PET-MAD-S 1.6 (machine-learned potential) run on Cs2Na2CdP2 [R-3m] (remark: without LO-TO splitting) finished: highest zone-center phonon = 354 cm-1
DFT-PBEsol run on In3P2Sb [I-4m2] finished: elastic constant C44 = 34.07 GPa, Poisson's ratio (Hill average) = 0.297, Vickers hardness (empirical estimate) = 3.989 GPa, longitudinal speed of sound in a polycrystal = 4.210 km/s, transverse speed of sound in a polycrystal = 2.260 km/s, elastic Debye temperature = 246.7 K